Simulation summary

r²SCAN predicts that the copper nickel sulfide CuNiS2 in Pmn21, #31 has a volume of 15 Å³/atom. r²SCAN gives the Sc-Ni-Ru-Al compound ScNiRuAl in Pmmm, #47 an Al 3p orbital occupancy per atom of 2.3 and an occupied Al 3p band center relative to the Fermi level of -3.33 eV. r2SCAN+rVV10 shifted to the HSE06 gap gives C10H6F4I2N2S in P-1 a refractive index for 589 nm light polarised at an angle of 24° to the b-axis of 1.75, an index of refraction at 589 nm for light polarized 43° from the c-axis of 1.93 and a refractive index at 589 nm in a direction 37° from the a axis of 2.16. HSE06 gives GeHgO5Sn in C2/c, #15 a theoretical electronic band gap of 2.7 eV. r²SCAN gives MoRu2 in P63/mmc a real part of the dielectric constant at a wavelength of 633 nm of -12 and a dielectric loss factor ε″ at 633 nm wavelength of 50. r2SCAN shifted to the HSE06 gap gives BaO6SnTe in P-31c, #163 a long-wavelength limit of the optical refractive index n∞ of 1.78, an optical dielectric constant of 3.18, a 589 nm refractive index of 1.81, an optical anisotropy Δn in the long-wavelength limit of 0.027, a birefringence at 589 nm of 0.029 and a reciprocal dispersive power of 44. r²SCAN predicts that the lanthanum palladium aluminum silicide La2Pd3Al4Si in P-4m2, #115 has a DOS at EF of 0.61 per eV per atom. As measured, C (bilayer graphene) has an electron mass of 0.035 m_e (in the basal plane, cyclotron effective mass, gated bilayer on oxidised silicon, carrier density 1.5e11 to 5e12 per cm2, Shubnikov-de Haas temperature dependence). As measured, C (diamond, Fd-3m) has an electron mass of 0.386 m_e (single crystal, conductivity, time-resolved cyclotron resonance). r2SCAN+rVV10 predicts that rhombohedral C60 polymer (carbon) has an ab-plane effective electron mass of 1.2 mₑ and an electron effective mass along the c axis of 4.5 mₑ. r2SCAN+rVV10 gives C11H12Br2N2Pd in P-1 a C 2p orbital occupancy per atom of 2.7, a VBM-referenced center of mass of the occupied C 2p partial DOS of -5.44 eV, a Br 4p orbital occupancy per atom of 5.5 and a VBM-referenced center of mass of the occupied Br 4p partial DOS of -1.57 eV. r²SCAN gives the Pd-Pt-Cu compound PdPt3Cu2 in P-3m1, #164 an imaginary part of the dielectric constant due to interband transitions at 0.5 eV of 109, an imaginary part of the dielectric constant due to interband transitions at 0.75 eV of 67, an imaginary part of the dielectric constant due to interband transitions at 1 eV of 38, an imaginary part of the dielectric constant due to interband transitions at 1.25 eV of 29, an imaginary part of the dielectric constant due to interband transitions at 1.5 eV of 24 and an imaginary part of the dielectric constant due to interband transitions at 2 eV of 18. r²SCAN predicts that the francium strontium fluoride Fr2SrF4 in I4/mmm, #139 has an electron DOS effective mass of 0.41 mₑ, an effective density of states at the conduction band edge at 300 K of 6.6e+18 per cm³, an E_CB2 − E_CB1 of 1.47 eV, a hole effective mass of 9.9 mₑ, a hole density-of-states effective mass of 13 mₑ and an effective density of states for holes at T = 300 K of 1.1e+21 per cm³. r²SCAN predicts that Ti2ZnAl3 in Cmmm has a 3d-projected local density of states at the Fermi level per eV per titanium atom of 1.05, a 3d-projected local density of states at the Fermi level per eV per zinc atom of 0.018 and a 3p-projected local density of states at the Fermi level per eV per aluminum atom of 0.15. r²SCAN gives the Ta-Pd-Au compound TaPd3Au4 in C2/m, #12 a ρ × λ (worst axis) of 22.9 ×10⁻¹⁶ Ω m². r²SCAN predicts that the silver tin antimonide Ag2SnSb in C2/m, #12 has a ΔHf of 0.1 eV/atom. r²SCAN predicts that VFe2Rh in P4/mmm has a reflectance at 450 nm of 64 %, a reflectance at 550 nm of 66 %, a reflectance at 633 nm of 64 % and a reflectance at 650 nm of 63 %. r2SCAN+rVV10 gives the tantalum platinum sulfide Ta2PtS7 in C2/m, #12 a modulus of rigidity (G) of 25.5 GPa, a modulus of elasticity of 62.6 GPa, a Poisson's ratio of 0.23, a density of 6.59 g/cm^3, a bulk modulus of elasticity of 29.3 GPa and a universal elastic anisotropy index of 5.5.